DFT results

| formula | space group | system | functional | remark | formation energy [eV] |
|---|---|---|---|---|---|
| cubic Ag3Se4V | P-43m | neutral selenium interstitial (Se_i), 32-atom cell, μi = μi(pure element) | OFR2 | doubtful: it includes the strain energy of another functional's geometry | 1.15 |
| orthorhombic La3Sb2Sn | Immm | neutral vacant tin site (Va_Sn), 30-atom cell, μi = μi(pure element) | MACE-MPA-0 (machine-learned potential) | - | 0.79 |